WMo in Cmme was studied in vdW-DF-cx (remark: without LO-TO splitting), where its top zone-centre optical mode equals 260 cm⁻¹.
Within LAK, IrRu in No. 65 is found to have a total magnetic moment per atom of 0.76 μB per atom.
NiPtSi2 in No. 26 was studied in GGA-PBEsol, where its DOS near EF (about ±0.2 eV) equals 0.238 states/eV per atom.
ordered Cs0.5Rb0.5Br in No. 123 was studied in GGA-PBE, where its effective mass of electrons equals 0.33 m_e.
Within PBEsol+D3, t-Te (ε_biax = +1.5% in the (10-10) plane) is found to have a lowest zone-center optical phonon frequency (negative if imaginary) of 62.08 cm⁻¹.
Within PBE+U, Rb2Bi2Co2O7 in C2/m is found to have a max. atomic spin moment ms of 2.940 Bohr magnetons.
TiFe3Co2 in Cmmm was studied in GGA-PBE (remark: doubtful), where its DOS near EF (about ±0.2 eV) equals 0.767 states/eV per atom, its spin polarization ratio near the Fermi energy equals -42.67 % and its max. atomic spin moment ms equals 2.425 Bohr magnetons.
CHfNNb in No. 160 was studied in PET-MAD-S 1.6 (machine-learned potential), where its volume per atom equals 11.6 Å³ per atom.
InBiO2 in P4mm was studied in r²SCAN, where its volume per atom equals 18.4 Å³ per atom.
EuAl2Si2 in P-3m1 (on the lattice of CaAl2Si2) was studied in GGA-PBEsol (remark: doubtful), where its DOS near EF (about ±0.2 eV) equals 0.633 states/eV per atom and its spin polarization ratio near the Fermi energy equals 75.32 %.
Within LDA, ordered HgCl0.5I0.5 in No. 107 (+3% axial strain in the [110] direction) is found to have a ΔE vs. the undeformed cell of 3.001 meV/atom and a stress along the uniaxial loading direction (positive for tension) of 1.036 GPa.
In2O in No. 224 was studied in PET-MAD-S 1.6 (machine-learned potential), where its volume per atom equals 20.6 Å³ per atom.